Relaxed structures from a DFT study of Sb on P's site at the In core of the 30° Shockley partial in InP (F-43m)

They can include metastable forms and reference structures, such as a clean host or a free molecule. Learned potentials proposed many of the starting structures, and made any amorphous part.

The defect in the dipole's cell (In288P287Sb), relaxed in r2SCAN:
576
Lattice="22.3452 -20.4671 0.9988 21.172 20.4671 -0.9253 0 0 16.707" pbc="T T T"
P 13.006 9.789 -0.406
In 29.889 10.681 -0.361
In 27.504 7.221 -0.277
P 27.504 9.78 -0.261
In 15.435 10.628 -0.275
P 17.89 6.386 -0.227
P 25.108 6.37 -0.205
In 20.307 7.227 -0.191
P 20.281 9.782 -0.206
In 22.693 10.629 -0.201
P 15.468 13.188 -0.25
P 22.697 13.186 -0.161
In 17.891 14.041 -0.17
In 25.102 14.039 -0.196
In 25.212 3.815 -0.136
P 17.967 16.598 -0.077
P 25.129 16.594 -0.112
In 20.389 17.47 -0.054
In 15.859 0.442 0.033
In 22.936 0.411 0.022
P 13.521 -0.479 0.139
In 27.998 -2.981 0.235
In 13.548 -3.034 0.293
P 30.531 -7.23 0.391
P 32.981 -3.747 0.368
In 11.176 -6.565 0.485
In 32.952 -6.325 0.483
P 11.226 -4.049 0.495
P 8.728 -7.252 0.612
In 6.344 -3 0.742
In 35.427 -2.946 0.847
P 6.394 -0.437 0.875
In 4.06 0.473 0.996
P 42.968 -0.44 1.101
In 40.573 0.423 1.167
P 4.409 3.007 1.248
P 35.644 -0.421 1.277
In 6.86 3.836 1.307
P 6.924 6.392 1.421
In 35.931 3.873 1.522
P 36.025 6.428 1.521
P 9.976 -0.636 1.633
In 9.361 7.207 1.617
In 31.051 7.346 1.55
P 11.892 2.922 1.718
P 33.54 3.062 1.663
P 31.11 9.88 1.704
In 11.796 10.671 1.664
In 14.302 3.826 1.843
P 14.242 6.382 1.763
P 28.709 6.386 1.799
P 16.653 9.784 1.824
In 26.307 10.628 1.837
In 28.824 3.824 1.884
P 21.516 6.375 1.904
In 16.667 7.227 1.852
In 23.927 7.223 1.895
P 23.9 9.78 1.884
In 19.072 10.632 1.882
P 19.091 13.19 1.921
P 26.303 13.185 1.877
In 21.505 14.045 1.937
P 31.258 -0.47 1.979
P 19.181 2.975 1.952
P 26.423 2.968 1.956
In 21.594 3.821 1.968
P 21.566 16.603 2.031
In 23.976 17.47 2.003
P 24.171 -0.443 2.107
In 12.245 0.411 2.143
In 19.345 0.426 2.133
In 26.571 0.413 2.069
P 16.945 -0.426 2.184
P 19.534 -17.484 2.299
In 21.94 -16.618 2.251
P 22.015 -14.061 2.335
In 24.428 -13.209 2.342
In 21.998 -6.391 2.338
P 21.928 -3.837 2.262
In 17.102 -2.979 2.298
In 24.341 -2.994 2.269
In 33.524 0.603 2.326
In 17.244 -13.193 2.377
P 24.448 -10.651 2.372
P 17.212 -10.637 2.426
In 19.618 -9.791 2.374
In 26.868 -9.808 2.417
P 26.856 -7.25 2.385
P 19.587 -7.235 2.357
In 14.752 -6.402 2.447
P 14.708 -3.845 2.408
P 29.23 -3.846 2.357
In 31.652 -2.966 2.393
In 29.279 -6.401 2.46
In 9.962 -3.101 2.478
P 31.729 -10.686 2.561
In 12.376 -9.823 2.565
P 12.356 -7.269 2.609
P 34.165 -7.222 2.6
In 7.529 -6.429 2.72
In 36.601 -6.41 2.829
P 7.558 -3.878 2.779
In 7.827 0.433 2.804
P 36.666 -3.854 2.919
In 39.109 -3.012 3.019
P 2.977 -0.437 3.103
P 39.382 -0.463 3.238
In 0.588 0.437 3.163
In 36.99 0.364 3.349
P 8.136 2.932 3.378
P 37.106 2.951 3.573
In 10.593 3.726 3.745
P 10.585 6.31 3.728
In 34.963 7.325 3.651
In 32.38 3.8 3.808
Sb 32.342 6.527 3.81
In 13.001 7.213 3.834
P 13.006 9.785 3.772
In 29.918 10.658 3.834
In 27.55 7.242 3.916
P 27.518 9.796 3.92
In 15.432 10.633 3.903
P 15.457 13.195 3.931
P 29.997 2.916 3.965
P 15.524 2.97 3.969
In 17.952 3.816 4.026
In 25.216 3.822 4.038
P 17.883 6.373 3.951
P 25.145 6.379 3.978
In 20.302 7.222 3.987
P 20.284 9.78 3.97
In 22.698 10.633 3.976
P 22.714 13.193 4.014
In 17.881 14.04 4.012
In 25.122 14.053 3.98
In 30.099 0.346 4.107
P 22.813 2.971 4.063
P 17.945 16.597 4.115
P 25.19 16.615 4.062
In 20.365 17.464 4.128
P 27.709 -0.476 4.197
P 20.582 -0.434 4.207
In 15.659 0.425 4.236
In 22.976 0.42 4.188
P 23.134 -17.473 4.338
In 25.553 -16.61 4.343
In 20.725 -2.984 4.346
In 18.323 -16.629 4.397
P 25.634 -14.054 4.435
In 20.807 -13.21 4.43
P 23.206 -7.246 4.436
In 18.392 -6.381 4.449
P 25.555 -3.856 4.378
P 18.323 -3.83 4.38
In 27.975 -3.013 4.42
P 13.22 -0.435 4.369
P 18.402 -14.065 4.473
In 28.057 -13.207 4.501
P 20.816 -10.649 4.463
P 28.093 -10.646 4.517
In 16.032 -9.765 4.526
In 23.229 -9.803 4.457
P 15.989 -7.22 4.519
In 25.625 -6.409 4.462
P 32.993 -3.736 4.543
In 13.475 -2.986 4.476
P 13.638 -10.611 4.622
In 30.521 -9.797 4.63
P 30.534 -7.225 4.568
In 11.113 -6.36 4.672
In 32.955 -6.318 4.659
P 11.057 -3.767 4.689
P 8.73 -7.253 4.798
In 6.432 -2.993 4.908
In 35.465 -2.989 5.019
P 6.74 -0.435 4.998
In 4.295 0.431 5.138
In 33.609 0.596 5.136
P 42.887 -0.443 5.293
In 40.497 0.427 5.374
P 4.448 2.985 5.413
P 35.867 -0.497 5.483
In 6.885 3.819 5.463
P 6.936 6.381 5.584
In 35.953 3.888 5.673
P 36.031 6.439 5.765
In 9.366 7.207 5.786
In 11.796 10.673 5.84
P 11.841 2.887 5.925
P 33.587 3.037 5.894
P 14.228 6.359 5.945
P 31.106 9.897 5.948
In 14.273 3.795 6.032
In 28.813 3.825 6.038
P 28.696 6.388 6.031
In 16.655 7.215 6.026
P 16.649 9.775 5.998
In 26.306 10.622 6.02
P 19.188 2.974 6.127
P 26.413 2.967 6.132
In 21.6 3.82 6.144
P 21.52 6.375 6.078
In 23.93 7.22 6.066
In 31.034 7.368 6.072
P 23.899 9.776 6.06
In 19.07 10.626 6.055
P 19.094 13.184 6.092
P 26.297 13.177 6.06
In 21.508 14.044 6.107
P 31.463 -0.4 6.179
P 21.575 16.602 6.194
In 23.983 17.479 6.159
P 16.967 -0.436 6.281
P 24.144 -0.448 6.302
In 19.362 0.424 6.268
In 26.534 0.412 6.273
In 21.926 -16.615 6.431
P 21.924 -3.839 6.449
P 19.517 -17.481 6.477
P 22.01 -14.057 6.514
In 24.421 -13.198 6.52
P 24.449 -10.642 6.549
P 19.585 -7.234 6.544
In 21.996 -6.394 6.522
P 14.709 -3.854 6.536
P 29.256 -3.824 6.53
In 17.101 -2.988 6.455
In 24.337 -2.997 6.453
In 17.252 -13.191 6.594
P 17.214 -10.634 6.612
In 19.62 -9.79 6.559
In 26.871 -9.798 6.597
P 26.866 -7.239 6.562
In 14.757 -6.409 6.607
In 29.29 -6.384 6.637
In 31.679 -2.921 6.571
In 12.103 0.403 6.564
P 31.73 -10.686 6.736
In 12.377 -9.828 6.707
P 12.359 -7.276 6.699
P 34.162 -7.221 6.777
In 7.523 -6.445 6.906
In 9.926 -3.1 6.918
In 36.597 -6.409 7.02
P 7.526 -3.898 6.998
P 36.65 -3.854 7.131
In 39.086 -2.995 7.208
P 3.009 -0.426 7.191
In 7.683 0.45 7.23
In 0.613 0.437 7.279
P 39.315 -0.443 7.463
In 36.923 0.453 7.607
P 8.092 2.968 7.58
P 9.932 -0.627 7.743
P 37.105 3.008 7.76
In 34.763 7.284 7.837
In 10.562 3.746 7.942
P 10.576 6.324 7.907
P 13.006 9.789 7.948
In 32.364 3.896 7.952
P 32.355 6.453 8.014
In 12.996 7.218 8.01
In 29.886 10.685 8.042
P 15.554 2.975 8.142
P 29.998 2.996 8.133
P 17.89 6.386 8.126
In 27.505 7.221 8.124
P 20.281 9.781 8.147
P 27.503 9.781 8.106
In 15.435 10.629 8.079
P 15.469 13.188 8.107
In 30.179 0.447 8.21
P 22.806 2.964 8.245
In 17.966 3.835 8.197
In 25.212 3.814 8.22
P 25.11 6.369 8.169
In 20.308 7.226 8.161
In 22.694 10.629 8.152
P 22.698 13.185 8.192
In 17.891 14.042 8.182
In 25.102 14.038 8.157
P 25.13 16.593 8.241
P 27.784 -0.437 8.343
P 17.966 16.599 8.277
In 20.389 17.469 8.298
P 20.531 -0.435 8.393
In 15.859 0.442 8.388
In 22.936 0.411 8.377
P 23.142 -17.474 8.503
In 25.563 -16.612 8.501
In 20.701 -2.987 8.524
P 13.522 -0.479 8.494
In 18.336 -16.622 8.585
P 25.638 -14.056 8.6
In 20.823 -13.203 8.617
P 20.826 -10.645 8.643
In 23.238 -9.796 8.637
P 23.218 -7.239 8.613
In 18.363 -6.391 8.628
In 25.636 -6.394 8.638
P 18.293 -3.834 8.56
P 25.577 -3.838 8.553
In 13.548 -3.033 8.648
In 27.997 -2.981 8.588
P 18.424 -14.062 8.67
In 28.065 -13.22 8.668
P 28.095 -10.655 8.692
In 15.99 -9.796 8.703
P 15.955 -7.239 8.7
P 30.531 -7.229 8.746
P 32.976 -3.744 8.723
P 13.576 -10.628 8.803
In 30.52 -9.802 8.805
In 11.176 -6.565 8.839
In 32.951 -6.323 8.838
P 11.226 -4.048 8.85
P 8.727 -7.248 8.988
In 6.345 -3 9.093
In 35.418 -2.93 9.202
P 6.395 -0.437 9.227
In 4.061 0.473 9.349
P 42.968 -0.44 9.455
In 40.573 0.423 9.522
P 35.622 -0.397 9.633
P 4.411 3.007 9.601
In 6.862 3.837 9.659
P 6.926 6.392 9.774
In 35.93 3.884 9.871
P 35.975 6.437 9.907
P 9.976 -0.635 9.985
P 33.524 3.126 10.044
In 9.363 7.208 9.97
In 11.797 10.674 10.018
P 11.892 2.922 10.071
P 14.241 6.382 10.116
In 31.139 7.289 10.086
P 31.122 9.838 10.091
In 14.301 3.826 10.197
In 28.824 3.827 10.245
P 28.753 6.388 10.187
In 16.665 7.227 10.203
P 16.653 9.783 10.177
P 23.895 9.781 10.24
In 19.071 10.633 10.234
In 26.301 10.632 10.198
P 26.299 13.189 10.234
P 31.266 -0.454 10.333
P 19.179 2.972 10.307
P 26.424 2.969 10.312
In 21.592 3.819 10.322
P 21.508 6.374 10.26
In 23.915 7.224 10.255
P 19.091 13.19 10.273
In 21.504 14.046 10.289
In 26.575 0.414 10.424
P 21.567 16.603 10.383
In 23.976 17.471 10.355
P 16.944 -0.429 10.538
P 24.174 -0.442 10.462
In 12.245 0.411 10.497
In 19.344 0.424 10.487
In 21.941 -16.619 10.606
P 21.928 -3.838 10.616
In 24.342 -2.993 10.624
P 19.537 -17.485 10.654
P 22.021 -14.062 10.695
In 24.433 -13.208 10.698
P 24.45 -10.649 10.727
In 19.613 -9.794 10.73
P 19.584 -7.238 10.712
P 26.859 -7.246 10.739
In 21.996 -6.393 10.693
P 29.234 -3.838 10.71
In 17.101 -2.983 10.653
In 31.654 -2.951 10.747
In 33.512 0.66 10.686
In 17.206 -13.194 10.752
P 17.204 -10.639 10.78
In 26.87 -9.804 10.771
In 14.751 -6.407 10.802
In 29.281 -6.394 10.814
P 14.707 -3.849 10.762
In 9.962 -3.1 10.832
P 31.73 -10.684 10.915
In 12.37 -9.821 10.923
P 12.354 -7.269 10.964
P 34.165 -7.219 10.954
In 7.521 -6.416 11.082
P 7.555 -3.868 11.136
In 36.6 -6.4 11.181
In 7.826 0.435 11.156
P 36.661 -3.841 11.272
In 39.107 -3.009 11.371
P 2.978 -0.437 11.456
In 0.59 0.436 11.516
P 39.374 -0.461 11.591
In 36.983 0.373 11.702
P 8.137 2.934 11.731
P 37.102 2.957 11.924
In 34.782 7.267 12.015
In 10.594 3.727 12.099
P 10.586 6.31 12.081
P 13.007 9.786 12.125
In 32.382 3.983 12.16
P 32.353 6.512 12.152
In 13.001 7.214 12.187
In 29.918 10.665 12.188
P 15.523 2.968 12.322
P 30.035 2.969 12.319
P 17.877 6.371 12.304
P 25.14 6.38 12.333
In 20.292 7.222 12.34
In 27.544 7.238 12.272
P 20.279 9.78 12.324
P 27.517 9.796 12.274
In 15.432 10.635 12.255
In 22.691 10.636 12.329
P 15.457 13.197 12.281
In 25.117 14.057 12.334
P 22.811 2.969 12.417
In 17.949 3.814 12.38
In 25.213 3.822 12.392
P 22.71 13.195 12.368
In 17.881 14.041 12.364
P 25.188 16.619 12.416
In 22.975 0.417 12.542
In 30.124 0.388 12.461
P 17.946 16.598 12.466
In 20.366 17.464 12.48
P 27.733 -0.451 12.551
P 20.58 -0.439 12.56
In 15.658 0.423 12.589
P 23.137 -17.474 12.691
In 18.321 -16.63 12.749
In 25.555 -16.609 12.696
P 18.317 -3.842 12.734
P 25.565 -3.846 12.732
In 20.719 -2.991 12.7
P 13.219 -0.437 12.722
P 18.396 -14.067 12.826
P 25.64 -14.053 12.788
In 20.803 -13.209 12.783
P 20.816 -10.649 12.816
In 23.23 -9.8 12.811
P 23.209 -7.242 12.789
In 18.378 -6.396 12.803
In 25.629 -6.401 12.816
In 13.475 -2.988 12.829
In 27.985 -2.993 12.773
In 28.062 -13.205 12.855
P 28.096 -10.644 12.871
In 16.002 -9.801 12.88
P 15.975 -7.249 12.873
P 30.536 -7.221 12.922
P 32.992 -3.73 12.896
P 13.601 -10.656 12.976
In 30.523 -9.794 12.983
In 11.111 -6.359 13.026
In 32.956 -6.312 13.012
P 11.056 -3.767 13.043
P 8.726 -7.248 13.152
In 6.427 -2.983 13.262
In 35.459 -2.972 13.372
P 6.739 -0.428 13.351
In 4.293 0.434 13.491
In 33.598 0.651 13.484
P 42.887 -0.444 13.645
In 40.497 0.426 13.724
P 35.844 -0.474 13.835
P 4.448 2.987 13.768
In 6.886 3.82 13.817
P 6.938 6.381 13.938
In 35.956 3.892 14.031
P 35.984 6.442 14.092
In 9.367 7.208 14.14
P 33.569 3.102 14.216
In 31.131 7.3 14.231
In 11.797 10.674 14.193
P 11.84 2.887 14.278
P 14.227 6.359 14.299
P 31.12 9.845 14.266
In 14.272 3.795 14.385
In 28.812 3.834 14.384
P 21.509 6.373 14.429
P 28.747 6.394 14.352
In 16.653 7.215 14.381
In 23.916 7.222 14.412
P 16.647 9.775 14.35
P 23.893 9.778 14.412
In 19.068 10.626 14.41
In 26.299 10.627 14.368
P 19.093 13.184 14.446
P 26.292 13.181 14.412
P 31.473 -0.383 14.535
P 19.186 2.972 14.48
P 26.415 2.97 14.484
In 21.597 3.819 14.496
In 21.506 14.045 14.462
P 21.574 16.603 14.548
In 23.982 17.481 14.514
P 16.965 -0.439 14.634
In 19.36 0.422 14.621
In 26.538 0.416 14.625
P 24.147 -0.446 14.655
P 19.519 -17.483 14.827
In 21.927 -16.616 14.783
P 21.925 -3.839 14.802
In 17.1 -2.991 14.808
In 24.338 -2.995 14.805
P 22.015 -14.058 14.861
In 17.214 -13.191 14.926
In 24.425 -13.197 14.871
P 24.451 -10.64 14.901
In 19.614 -9.793 14.91
In 26.873 -9.795 14.95
P 19.582 -7.237 14.896
P 26.869 -7.235 14.915
In 21.994 -6.394 14.874
P 14.708 -3.859 14.888
P 29.262 -3.815 14.884
In 31.685 -2.907 14.924
In 12.102 0.403 14.917
P 17.206 -10.636 14.965
In 14.756 -6.414 14.959
In 29.293 -6.377 14.99
P 31.731 -10.686 15.089
In 12.37 -9.826 15.055
P 12.357 -7.277 15.052
P 34.163 -7.22 15.129
In 7.516 -6.432 15.253
In 9.925 -3.099 15.271
In 36.598 -6.408 15.369
P 7.522 -3.888 15.35
P 36.653 -3.852 15.475
P 3.009 -0.424 15.544
In 39.089 -2.995 15.56
In 0.612 0.437 15.632
In 7.682 0.452 15.586
P 39.318 -0.444 15.814
P 8.092 2.969 15.935
In 36.925 0.449 15.954
P 9.932 -0.626 16.097
P 37.105 3.004 16.113
In 34.765 7.284 16.19
In 10.562 3.746 16.296
In 32.365 3.893 16.31
P 10.576 6.324 16.261
P 32.355 6.45 16.268
In 12.996 7.217 16.364
P 15.553 2.975 16.495
P 29.997 2.998 16.481
In 30.179 0.449 16.565
P 22.805 2.964 16.597
In 17.966 3.835 16.55
P 20.531 -0.435 16.745
P 27.784 -0.436 16.697
P 23.142 -17.474 16.856
In 18.336 -16.623 16.934
In 25.562 -16.611 16.854
P 18.293 -3.834 16.912
P 25.578 -3.838 16.906
In 20.701 -2.986 16.877
P 18.422 -14.062 16.989
P 25.637 -14.055 16.953
In 20.821 -13.204 16.957
In 28.065 -13.22 17.021
P 28.095 -10.656 17.044
P 20.826 -10.645 16.992
In 23.238 -9.796 16.989
P 23.218 -7.239 16.965
In 18.363 -6.391 16.982
In 25.636 -6.394 16.991
In 15.989 -9.796 17.059
P 15.955 -7.239 17.054
P 13.576 -10.628 17.152
In 30.52 -9.802 17.158
